Simulation summary

Calculations on the band of the rock of CH3 bonded to O (2 modes per cell) at the reacting site after the step O-H* + Hf(MeCp)2Me(OMe) → O-Hf(MeCp)Me(OMe)* + MeCpH on OH-terminated α-cristobalite SiO2(101) with 4.9 single Si-OH groups per nm² (simulation cell of 1.6 nm²) with r2SCAN+rVV10 (remark: not checked against measurements; the product may have lower forms) yield an absolute IR intensity A per cell (E-field perpendicular to the surface) of 3.5 km/mol.